Computed values

K2CdPbO4 (space group I-42m, No. 121); r2SCAN+rVV10; calculated minimum direct band gap: 1.391 eV
Li2BeSi (space group F-43m, No. 216); PBE0; calculated minimum direct band gap: 1.995 eV